First-principles data

According to rev-vdW-DF2, O in place of one Si atom 3.8 Å below the Co/Si-terminated CoSi2(110) surface (O relaxes off the site) has a height of O above the clean surface's top atoms of -3.77 Å, a displacement of O from the lattice site of 1.12 Å, a distance from O to the nearest Si of 1.68 Å, a distance from O to the nearest Co of 1.93 Å, a Bader charge of O of -1.32 e and a largest displacement of a host atom of 0.14 Å. At the rev-vdW-DF2 level, O adsorbed on Al-terminated Al<sub>3</sub>Ti(110) (O coverage 10.0 atoms/nm² (7 per cell), most weakly bound adatom at its most stable site, the rest staying adsorbed) (remark: the layer reconstructs the surface, and other reconstructions may be lower; metastable, as a structure with one of the layer's atoms under the surface lies lower) shows a height of O above the clean surface's top atoms of -0.13 Å, a distance from O to the nearest Al of 1.79 Å, a distance from O to the nearest Ti of 1.97 Å, a distance from O to the nearest other O of the layer of 2.86 Å and a Bader charge of O of -1.57 e. According to rev-vdW-DF2, one oxygen atom incorporated on the aluminum sublattice of IrAl at 4.4 Å below the Al/Ir-terminated (110) face (O moves off-site on relaxation) (remark: a whole plane shifted sideways, so it may depend on the slab's size) has a height of O above the clean surface's top atoms of -3.27 Å, a displacement of O from the lattice site of 2.39 Å, a distance from O to the nearest Al of 1.87 Å, a distance from O to the nearest Ir of 2.01 Å, a Bader charge of O of -1.40 e and a largest displacement of a host atom of 0.67 Å. According to rev-vdW-DF2, O in place of one Si atom 0.6 Å below the Co/Si-terminated CoSi(100) surface (O relaxes off the site) has a height of O above the clean surface's top atoms of 0.47 Å, a displacement of O from the lattice site of 1.71 Å, a distance from O to the nearest Si of 1.64 Å, a distance from O to the nearest Co of 2.09 Å, a Bader charge of O of -1.33 e and a largest displacement of a host atom of 0.29 Å. At the rev-vdW-DF2 level, the saddle-point configuration for an inward O hop at the Ir(111) surface (1.7 oxygen atoms nm⁻², on the path linking the energetically preferred shallow (≤ 2.15 Å) and deeper (2.15–4.3 Å) subsurface positions) (remark: magnetic, but relaxed without spin; the saddle leads to a state with a displaced host atom) shows a height of O above the clean surface's top atoms of -1.64 Å, a distance from O to the nearest Ir of 1.96 Å and a Bader charge of O of -0.80 e. At the rev-vdW-DF2 level, subsurface interstitial O under the Al-terminated RuAl(100) surface (1.4 O atoms/nm², most stable site up to 2.15 Å deep) shows a height of O above the clean surface's top atoms of -1.31 Å, a distance from O to the nearest Al of 1.82 Å, a distance from O to the nearest Ru of 2.13 Å and a Bader charge of O of -1.38 e. According to rev-vdW-DF2, the saddle-point configuration for an inward O hop at the Cu(111) surface (2.0 oxygen atoms nm⁻², on the path linking the energetically preferred shallow (≤ 2.15 Å) and deeper (2.15–4.3 Å) subsurface positions) has a height of O above the clean surface's top atoms of -1.94 Å, a distance from O to the nearest Cu of 1.81 Å and a Bader charge of O of -1.01 e. According to rev-vdW-DF2, the oxygen atom adsorbed on the (0001) surface of ruthenium (O coverage 5.2 atoms/nm² (3 per cell), most weakly bound adatom at its most stable site, the rest staying adsorbed) has a height of O above the clean surface's top atoms of 1.29 Å, a distance from O to the nearest Ru of 2.01 Å, a distance from O to the nearest other O of the layer of 4.69 Å and a Bader charge of O of -0.81 e. At the rev-vdW-DF2 level, O in place of one Al atom in the top plane of the Al(111) surface (O relaxes off the site) (remark: metastable, as the impurity lies lower away from the site) shows a height of O above the clean surface's top atoms of -0.27 Å, a displacement of O from the lattice site of 1.85 Å, a distance from O to the nearest Al of 1.81 Å, a Bader charge of O of -1.75 e and a largest displacement of a host atom of 0.28 Å. At the rev-vdW-DF2 level, the transition state for diffusion of O into the Al-terminated θ-CuAl2(001) surface (1.4 O/nm², most stable surface site ↔ most stable subsurface site within the top 2.15 Å) shows a height of O above the clean surface's top atoms of -0.66 Å, a distance from O to the nearest Al of 1.82 Å and a Bader charge of O of -1.76 e. According to rev-vdW-DF2, subsurface O_i beneath Al/Ni-terminated NiAl(110) (oxygen overlayer of 5.7 atoms/nm² (4 per cell), most loosely bound atom at its most stable interstitial site 2.15–4.3 Å deep, others left adsorbed) has a height of O above the clean surface's top atoms of -2.38 Å, a distance from O to the nearest Al of 1.86 Å, a distance from O to the nearest Ni of 1.97 Å, a distance from O to the nearest other O of the layer of 3.91 Å and a Bader charge of O of -1.60 e. At the rev-vdW-DF2 level, substitutional O at the Ti site 0.8 Å below the Si/Ti-terminated TiSi(210) surface (axes b < c < a, O relaxes off the site) (remark: metastable, as the impurity lies over 1 eV lower away from the site) shows a height of O above the clean surface's top atoms of 0.46 Å, a displacement of O from the lattice site of 2.33 Å, a distance from O to the nearest Si of 1.72 Å, a distance from O to the nearest Ti of 1.86 Å, a Bader charge of O of -1.30 e and a largest displacement of a host atom of 0.17 Å. At the rev-vdW-DF2 level, O adsorbed on Si-terminated NbSi<sub>2</sub>(10-12) (O coverage 4.9 atoms/nm² (5 per cell), most weakly bound adatom at its most stable site, the rest staying adsorbed) shows a height of O above the clean surface's top atoms of 0.81 Å, a distance from O to the nearest Si of 1.67 Å, a distance from O to the nearest other O of the layer of 2.64 Å and a Bader charge of O of -1.58 e. At the rev-vdW-DF2 level, subsurface O_i beneath Ni/Si-terminated NiSi(111) (axes b < a < c, the most weakly bound atom of an adsorbed layer of 5.2 O atoms/nm² (4 per cell), with the others left on the surface, most stable site 2.15 to 4.3 Å deep) (remark: the layer reconstructs the surface, and other reconstructions may be lower) shows a height of O above the clean surface's top atoms of -3.23 Å, a distance from O to the nearest Si of 1.77 Å, a distance from O to the nearest Ni of 2.04 Å, a distance from O to the nearest other O of the layer of 4.72 Å and a Bader charge of O of -1.64 e. At the rev-vdW-DF2 level, Co(0001) (FM state) with O on one Co site 4.0 Å deep (O moves off-site on relaxation) shows a height of O above the clean surface's top atoms of -3.95 Å, a displacement of O from the lattice site of 0.84 Å, a distance from O to the nearest Co of 1.89 Å, a Bader charge of O of -0.94 e, a change in the slab's magnetic moment of -0.8 μB and a largest displacement of a host atom of 0.10 Å. According to rev-vdW-DF2, the transition state for diffusion of O into the Si-terminated tetragonal WSi2(112) surface (1.2 oxygen atoms nm⁻², on the path linking the energetically preferred shallow (≤ 2.15 Å) and deeper (2.15–4.3 Å) subsurface positions) has a height of O above the clean surface's top atoms of -3.09 Å, a distance from O to the nearest Si of 1.81 Å, a distance from O to the nearest W of 1.98 Å and a Bader charge of O of -1.51 e.